When MgSiO3 [Cm] is calculated with DFT (PBEsol), the unit cell dimension b is 2.813 Å, the ρ is 3.366 g/cm³, the nearest-neighbor distance averaged over all atoms is 1.744 Å and the cell angle beta (conventional cell) is 105.0 °. Experimentally, MgSiO3 (enstatite, Pbca) has a density of 3190 kg/m³.